Computed values

Compound & Symmetry & Case & Method & Remark & Result \\
\hline
PdZrAs2 & P4/nmm & (100) surface, 5.8 Å film & GGA-PBEsol & doubtful & D(E) averaged from about 0.2 eV below to about 0.2 eV above E_F 0.679 states/eV per atom \\
hafnium zirconium palladium germanide HfZrPd2Ge2 & Pmn21 & - & HSE & doubtful: it includes the strain energy of another functional's geometry & alloy formation enthalpy from the Pnma parent compounds ZrPdGe and HfPdGe -1.549 meV atom⁻¹ \\
Pd-Au-Sn compound PdAu2Sn2 & C2/c & V(Au)⁰ defect, 30-atom simulation cell & GGA-PBEsol & - & D(E) averaged from about 0.4 eV below to about 0.4 eV above E_F 0.370 states/eV per atom \\
Pb4SnSeTe4 & R-3m & (11-20) surface, 9.0 Å film & SOGGA & - & theoretical E_g^dir 0.833 eV \\
SiSn & P2/m & V(Sn)⁰ defect (next to 3 Si and 1 Sn), Sn-rich case, periodic cell with 24 atoms & r²SCAN & - & formation energy 1.08 eV \\
WFeCo2 & P4/mmm & - & DFT-LDA & - & D(E) averaged from about 0.4 eV below to about 0.4 eV above E_F 1.034 states/eV per atom \\
Mn3Se4Te2 & P3m1 & - & r²SCAN+rVV10 & - & lattice parameter a 3.671 Å; cell parameter along the c axis 17.42 Å \\
lanthanum palladium silicide LaPdSi & P63/mmc & (11-20) slab, thickness t = 4.2 Å & MS-PBEl & - & WF 3.43 eV \\
Y-Cu-Zn compound YCu4Zn2 & I4/mmm & - & GGA-PBEsol & - & D(E) averaged from about 0.2 eV below to about 0.2 eV above E_F 0.467 states/eV per atom; G_H 42.09 GPa; Hill Young's modulus E_H 112.8 GPa; elastic tensor component C11 174.5 GPa; elastic tensor component C12 108.2 GPa; elastic tensor component C13 68.40 GPa \\
YScCS & P63mc & - & r²SCAN+SOC & doubtful: it includes the strain energy of another functional's geometry & E_f -1.55 eV/atom \\
Ag2ClBr & Fmm2 & (100) slab, thickness t = 5.6 Å & N12-SX & - & theoretical electronic band gap 3.01 eV \\
Ru3PtGeSi3 & - & film with its surfaces parallel to the (110) planes, approx. thickness 11 Å, Ga instead of the outermost Si & GGA-PBEsol & - & WF 4.79 eV \\
Cd-Pd-Pt-Cu compound Cd4PdPtCu6 & R-3m & - & r²SCAN & - & D(E) averaged from about 0.4 eV below to about 0.4 eV above E_F 0.275 states/eV per atom \\
indium gallium aluminum antimonide In2Ga3Al3Sb8 & P1 & - & HSE & - & theoretical widest band gap in the vicinity of the Fermi level 0.756 eV; theoretical ε(lowest unoccupied) − ε(highest occupied) 0.756 eV \\
NaMnCl3 & R-3 & neutral Na vacancy, 30-atom cell & r²SCAN & - & average outward relaxation of the first-neighbor shell around the defect 0.072 Å; maximum host-atom displacement Δr_max 0.119 Å \\
nickel gallium telluride Ni3GaTe2 & P63/mmc & nanosheet, layer count 1 & HSE06+D3(BJ) & - & D(E) averaged from about 0.2 eV below to about 0.2 eV above E_F 0.398 states/eV per atom \\
Ni-Ga-Al compound Ni3Ga2Al & P-3m1 & (11-20) slab, thickness t = 8.1 Å & GGA-PBEsol & - & D(E) averaged from about 0.2 eV below to about 0.2 eV above E_F 0.520 states/eV per atom \\
Zr5AlSn2 & C2/c & neutral Zr-on-Sn antisite, 32-atom cell & optB88-vdW & - & D(E) averaged from about 0.4 eV below to about 0.4 eV above E_F 1.001 states/eV per atom \\
trirutile magnesium ditantalate & - & Ge(Mg) defect, 1 out of 4 & r²SCAN+rVV10 & - & substitution energy E_sub 5.41 eV \\
hafnium silver germanide HfAgGe2 & P4/nmm & (100) slab, thickness t = 3.8 Å & r²SCAN & - & surface energy 1.32 J m-2 \\
Mn-Fe-Co compound Mn2FeCo & - & film with its surfaces parallel to the (11-20) planes, approx. thickness 7 Å, Ni instead of the outermost Mn & GGA-PBEsol & doubtful & D(E) averaged from about 0.2 eV below to about 0.2 eV above E_F 1.311 states/eV per atom; spin polarization near the Fermi level -12.89 %; maximum spin magnetic moment on a single atom 2.976 Bohr magnetons \\
calcium zinc copper germanide Ca2Zn11CuGe4 & I4/mmm & - & r²SCAN & - & average volume per atom 16.7 Å3/atom \\
silver mercury aluminum selenide AgHg2AlSe4 & I-42m & (100) slab, thickness t = 6.0 Å & HSE & - & ionisation energy 6.55 eV \\
Nb5Si3 & Fmmm & Pd substituting for Si (9-fold site), 1 in 12 & HSE & doubtful & substitution energy E_sub 1.95 eV \\